Simulation summary

amorphous Ga2O3 (a-Ga2O3), O atom (bonded to 3 Ga at 1.85 to 1.92 Å) (the lower in coupling of 2 such), defect-free, melt-quenched sample 4; LAK on r²SCAN geometries (remark: such values missed their lab check; a learned potential made the glass); ¹⁷O NMR quadrupolar coupling parameter C_Q: 5.42 MHz
Zn/Zr co-substituted wurtzite AlN with cation-site fractions of 25% Zn and 25% Zr, stress-free, one Al24Zn12Zr12N48 SQS, homogeneous ferroelectric reversal along the path through the layered-hexagonal nonpolar reference; DFT-PBEsol (remark: not checked against measurements); transition-state energy for polarization switching, relative to the initial polar state: 94.8 meV per formula unit; energy of the switched state referenced to the as-built state, dopants staying on the same sites: -4.2 meV per formula unit; ½ΔP on switching, c-axis component: 106.6 μC/cm²